DFT results

Formula & Symmetry & Functional & Sm 5d projected DOS at the Fermi level (states/eV per Sm atom) & Ru 4d projected DOS at the Fermi level (states/eV per Ru atom) & Ge 4s projected DOS at the Fermi level (states/eV per Ge atom) & Ge 4p projected DOS at the Fermi level (states/eV per Ge atom) \\
\hline
SmRuGe & P4/nmm & r2SCAN & 0.91 & 0.67 & 0.011 & 0.33 \\